Simulation summary

Q: What does Boltzmann equation in PET-MAD, on a structure that the potential relaxed and DFT didn't give for KGa2SnP3 [P3m1, trigonal] (temperature: 300)?
A: The mean lattice thermal conductivity κ_L at room temperature (BTE, machine learning potential) is 9.84 W m-1 K-1, the κ_ph at room temperature along the most thermally conductive direction, from the BTE using a machine learning potential (MLP) is 13.19 W m-1 K-1, the phonon thermal conductivity κ_ph in the direction where it is lowest, from the Boltzmann equation with an ML potential at room temperature is 3.15 W m-1 K-1, the ratio of κ_L along the most conductive direction to that along the least conductive at room temperature (Boltzmann transport, ML interatomic potential) is 4.19, the MLIP-BTE average κ_lat at room temperature with no isotope scattering is 10.44 W m-1 K-1 and the MLIP-BTE average phonon linewidth normalized by frequency at room temperature is 0.75 %.

Q: What does Boltzmann equation in PET-MAD, on a structure that the potential relaxed and DFT didn't give for LiScMg2Sn2 [P-4m2] (temperature: 300, grain: 50)?
A: The mean lattice thermal conductivity κ_L at room temperature (BTE, machine learning potential) is 6.21 W m-1 K-1, the κ_ph at room temperature along the most thermally conductive direction, from the BTE using a machine learning potential (MLP) is 6.28 W m-1 K-1, the phonon thermal conductivity κ_ph in the direction where it is lowest, from the Boltzmann equation with an ML potential at room temperature is 6.08 W m-1 K-1, the ratio of κ_L along the most conductive direction to that along the least conductive at room temperature (Boltzmann transport, ML interatomic potential) is 1.03, the MLIP-BTE average κ_lat at room temperature with no isotope scattering is 6.39 W m-1 K-1 and the MLIP-BTE average phonon linewidth normalized by frequency at room temperature is 1.36 %.

Task: estimate the Boltzmann equation in PET-MAD, on a structure that the potential relaxed and DFT didn't result for ZrMoC2 [P6_3/mmc, hexagonal] (temperature: 300).
Answer: mean lattice thermal conductivity κ_L at room temperature (BTE, machine learning potential) 19.45 W m-1 K-1, κ_ph at room temperature along the most thermally conductive direction, from the BTE using a machine learning potential (MLP) 21.20 W m-1 K-1, phonon thermal conductivity κ_ph in the direction where it is lowest, from the Boltzmann equation with an ML potential at room temperature 15.96 W m-1 K-1, ratio of κ_L along the most conductive direction to that along the least conductive at room temperature (Boltzmann transport, ML interatomic potential) 1.33, MLIP-BTE average κ_lat at room temperature with no isotope scattering 24.01 W m-1 K-1 and MLIP-BTE average phonon linewidth normalized by frequency at room temperature 1.00 %

Q: What does Boltzmann equation in PET-OMat, on a structure that the potential relaxed and DFT didn't give for Sm3VO7 [C2/m, monoclinic] (temperature: 300)?
A: The mean lattice thermal conductivity κ_L at room temperature (BTE, machine learning potential) is 1.44 W m-1 K-1, the κ_ph at room temperature along the most thermally conductive direction, from the BTE using a machine learning potential (MLP) is 1.73 W m-1 K-1, the phonon thermal conductivity κ_ph in the direction where it is lowest, from the Boltzmann equation with an ML potential at room temperature is 1.17 W m-1 K-1, the ratio of κ_L along the most conductive direction to that along the least conductive at room temperature (Boltzmann transport, ML interatomic potential) is 1.48, the MLIP-BTE average κ_lat at room temperature with no isotope scattering is 1.44 W m-1 K-1 and the MLIP-BTE average phonon linewidth normalized by frequency at room temperature is 3.19 %.

Task: estimate the Boltzmann equation in PET-MAD, on a structure that the potential relaxed and DFT didn't result for Mg3TeO6 [R-3, rhombohedral] (temperature: 300).
Answer: mean lattice thermal conductivity κ_L at room temperature (BTE, machine learning potential) 7.98 W m-1 K-1, κ_ph at room temperature along the most thermally conductive direction, from the BTE using a machine learning potential (MLP) 8.23 W m-1 K-1, phonon thermal conductivity κ_ph in the direction where it is lowest, from the Boltzmann equation with an ML potential at room temperature 7.49 W m-1 K-1, ratio of κ_L along the most conductive direction to that along the least conductive at room temperature (Boltzmann transport, ML interatomic potential) 1.10, MLIP-BTE average κ_lat at room temperature with no isotope scattering 8.08 W m-1 K-1 and MLIP-BTE average phonon linewidth normalized by frequency at room temperature 1.68 %

Q: What does Boltzmann equation in PET-MAD, on a structure that the potential relaxed and DFT didn't give for CuScGa2O2N2 [P-3m1, trigonal] (temperature: 300)?
A: The mean lattice thermal conductivity κ_L at room temperature (BTE, machine learning potential) is 37.50 W m-1 K-1, the κ_ph at room temperature along the most thermally conductive direction, from the BTE using a machine learning potential (MLP) is 42.16 W m-1 K-1, the phonon thermal conductivity κ_ph in the direction where it is lowest, from the Boltzmann equation with an ML potential at room temperature is 28.18 W m-1 K-1, the ratio of κ_L along the most conductive direction to that along the least conductive at room temperature (Boltzmann transport, ML interatomic potential) is 1.50, the MLIP-BTE average κ_lat at room temperature with no isotope scattering is 39.21 W m-1 K-1 and the MLIP-BTE average phonon linewidth normalized by frequency at room temperature is 0.92 %.

Q: What does Boltzmann equation in PET-MAD, on a structure that the potential relaxed and DFT didn't give for NiPd2S3 [P4_2/mmc, tetragonal] (temperature: 300)?
A: The mean lattice thermal conductivity κ_L at room temperature (BTE, machine learning potential) is 21.14 W m-1 K-1, the κ_ph at room temperature along the most thermally conductive direction, from the BTE using a machine learning potential (MLP) is 26.82 W m-1 K-1, the phonon thermal conductivity κ_ph in the direction where it is lowest, from the Boltzmann equation with an ML potential at room temperature is 9.77 W m-1 K-1, the ratio of κ_L along the most conductive direction to that along the least conductive at room temperature (Boltzmann transport, ML interatomic potential) is 2.74, the MLIP-BTE average κ_lat at room temperature with no isotope scattering is 22.68 W m-1 K-1 and the MLIP-BTE average phonon linewidth normalized by frequency at room temperature is 0.48 %.

Q: What does Boltzmann equation in PET-MAD, on a structure that the potential relaxed and DFT didn't give for LaBO3 [Pnma, orthorhombic] (temperature: 300)?
A: The mean lattice thermal conductivity κ_L at room temperature (BTE, machine learning potential) is 3.34 W m-1 K-1, the κ_ph at room temperature along the most thermally conductive direction, from the BTE using a machine learning potential (MLP) is 3.65 W m-1 K-1, the phonon thermal conductivity κ_ph in the direction where it is lowest, from the Boltzmann equation with an ML potential at room temperature is 3.06 W m-1 K-1, the ratio of κ_L along the most conductive direction to that along the least conductive at room temperature (Boltzmann transport, ML interatomic potential) is 1.19, the MLIP-BTE average κ_lat at room temperature with no isotope scattering is 3.59 W m-1 K-1 and the MLIP-BTE average phonon linewidth normalized by frequency at room temperature is 2.52 %.

Q: What does Boltzmann equation in PET-MAD, on a structure that the potential relaxed and DFT didn't give for AlSbO4 [Cmmm, orthorhombic] (temperature: 300)?
A: The mean lattice thermal conductivity κ_L at room temperature (BTE, machine learning potential) is 41.83 W m-1 K-1, the κ_ph at room temperature along the most thermally conductive direction, from the BTE using a machine learning potential (MLP) is 54.26 W m-1 K-1, the phonon thermal conductivity κ_ph in the direction where it is lowest, from the Boltzmann equation with an ML potential at room temperature is 27.07 W m-1 K-1, the ratio of κ_L along the most conductive direction to that along the least conductive at room temperature (Boltzmann transport, ML interatomic potential) is 2.00, the MLIP-BTE average κ_lat at room temperature with no isotope scattering is 42.24 W m-1 K-1 and the MLIP-BTE average phonon linewidth normalized by frequency at room temperature is 0.80 %.

Q: What does Boltzmann equation in PET-MAD, on a structure that the potential relaxed and DFT didn't give for MgBeSi2As4 [I-4, tetragonal] (temperature: 300)?
A: The mean lattice thermal conductivity κ_L at room temperature (BTE, machine learning potential) is 35.61 W m-1 K-1, the κ_ph at room temperature along the most thermally conductive direction, from the BTE using a machine learning potential (MLP) is 36.59 W m-1 K-1, the phonon thermal conductivity κ_ph in the direction where it is lowest, from the Boltzmann equation with an ML potential at room temperature is 33.65 W m-1 K-1, the ratio of κ_L along the most conductive direction to that along the least conductive at room temperature (Boltzmann transport, ML interatomic potential) is 1.09, the MLIP-BTE average κ_lat at room temperature with no isotope scattering is 35.96 W m-1 K-1 and the MLIP-BTE average phonon linewidth normalized by frequency at room temperature is 0.40 %.

Q: What does Boltzmann equation in PET-MAD, on a structure that the potential relaxed and DFT didn't give for Li2Si2O5 [Pmmn, orthorhombic] (temperature: 300)?
A: The mean lattice thermal conductivity κ_L at room temperature (BTE, machine learning potential) is 22.70 W m-1 K-1, the κ_ph at room temperature along the most thermally conductive direction, from the BTE using a machine learning potential (MLP) is 47.97 W m-1 K-1, the phonon thermal conductivity κ_ph in the direction where it is lowest, from the Boltzmann equation with an ML potential at room temperature is 9.17 W m-1 K-1, the ratio of κ_L along the most conductive direction to that along the least conductive at room temperature (Boltzmann transport, ML interatomic potential) is 5.23, the MLIP-BTE average κ_lat at room temperature with no isotope scattering is 23.14 W m-1 K-1 and the MLIP-BTE average phonon linewidth normalized by frequency at room temperature is 1.14 %.

Task: estimate the Boltzmann equation in PET-MAD, on a structure that the potential relaxed and DFT didn't result for GaAl4N5 [P3m1, trigonal] (temperature: 300, grain: 20).
Answer: mean lattice thermal conductivity κ_L at room temperature (BTE, machine learning potential) 138.39 W m-1 K-1, MLIP-BTE average κ_lat at room temperature with no isotope scattering 147.19 W m-1 K-1, MLIP-BTE average phonon linewidth normalized by frequency at room temperature 0.19 %, relative contribution of four-phonon processes to the scattering of heat-carrying modes at room temperature, from the Boltzmann transport equation with a machine-learned potential 2.3 %, MLIP-BTE mean free path Λ_50 at 50% thermal conductivity accumulation at room temperature 131.5 nm and average lattice thermal conductivity at room temperature for a grain size of 20 nm (BTE, machine-learning potential) 21.14 W m-1 K-1

Task: estimate the Boltzmann equation in PET-MAD, on a structure that the potential relaxed and DFT didn't result for ZrPdPb [F-43m] (temperature: 300).
Answer: mean lattice thermal conductivity κ_L at room temperature (BTE, machine learning potential) 10.84 W m-1 K-1, κ_ph at room temperature along the most thermally conductive direction, from the BTE using a machine learning potential (MLP) 10.84 W m-1 K-1, phonon thermal conductivity κ_ph in the direction where it is lowest, from the Boltzmann equation with an ML potential at room temperature 10.84 W m-1 K-1, ratio of κ_L along the most conductive direction to that along the least conductive at room temperature (Boltzmann transport, ML interatomic potential) 1.00, MLIP-BTE average κ_lat at room temperature with no isotope scattering 10.98 W m-1 K-1 and MLIP-BTE average phonon linewidth normalized by frequency at room temperature 0.62 %

Q: What does Boltzmann equation in PET-MAD, on a structure that the potential relaxed and DFT didn't give for LuZnHfN3 [R3m, rhombohedral] (temperature: 300)?
A: The mean lattice thermal conductivity κ_L at room temperature (BTE, machine learning potential) is 11.28 W m-1 K-1, the κ_ph at room temperature along the most thermally conductive direction, from the BTE using a machine learning potential (MLP) is 11.99 W m-1 K-1, the phonon thermal conductivity κ_ph in the direction where it is lowest, from the Boltzmann equation with an ML potential at room temperature is 9.87 W m-1 K-1, the ratio of κ_L along the most conductive direction to that along the least conductive at room temperature (Boltzmann transport, ML interatomic potential) is 1.22, the MLIP-BTE average κ_lat at room temperature with no isotope scattering is 11.45 W m-1 K-1 and the MLIP-BTE average phonon linewidth normalized by frequency at room temperature is 1.80 %.

Q: What does Boltzmann equation in PET-MAD, on a structure that the potential relaxed and DFT didn't give for Ru3PtSb10Te2 [P1, triclinic] (temperature: 300, grain: 50)?
A: The mean lattice thermal conductivity κ_L at room temperature (BTE, machine learning potential) is 8.96 W m-1 K-1, the κ_ph at room temperature along the most thermally conductive direction, from the BTE using a machine learning potential (MLP) is 9.42 W m-1 K-1, the phonon thermal conductivity κ_ph in the direction where it is lowest, from the Boltzmann equation with an ML potential at room temperature is 8.66 W m-1 K-1, the ratio of κ_L along the most conductive direction to that along the least conductive at room temperature (Boltzmann transport, ML interatomic potential) is 1.09, the MLIP-BTE average κ_lat at room temperature with no isotope scattering is 9.07 W m-1 K-1 and the MLIP-BTE average phonon linewidth normalized by frequency at room temperature is 0.43 %.

Q: What does Boltzmann equation in PET-MAD, on a structure that the potential relaxed and DFT didn't give for MgAl2Te4 [Pmm2, orthorhombic] (temperature: 300)?
A: The mean lattice thermal conductivity κ_L at room temperature (BTE, machine learning potential) is 7.11 W m-1 K-1, the κ_ph at room temperature along the most thermally conductive direction, from the BTE using a machine learning potential (MLP) is 10.54 W m-1 K-1, the phonon thermal conductivity κ_ph in the direction where it is lowest, from the Boltzmann equation with an ML potential at room temperature is 3.35 W m-1 K-1, the ratio of κ_L along the most conductive direction to that along the least conductive at room temperature (Boltzmann transport, ML interatomic potential) is 3.15, the MLIP-BTE average κ_lat at room temperature with no isotope scattering is 7.48 W m-1 K-1 and the MLIP-BTE average phonon linewidth normalized by frequency at room temperature is 0.80 %.